Computed values

Calculations on Ag3SnF7 (Cm) (at 8 GPa) with DFT (PBEsol) yield a cell volume per atom of 13 A^3/atom.
With r²SCAN+SOC, we obtain for HgZn4Se4Te (Imm2) a calculated bandgap energy of 0.7 eV.
Calculations on Rb2PtH4 (I4/mmm) with MS2 yield a formation energy of -0.4 eV atom⁻¹.
With r²SCAN0, we obtain for SrNbNO2 (I4cm) (-0.5% uniaxial strain along [110]) a cell volume per atom of 13 A^3/atom.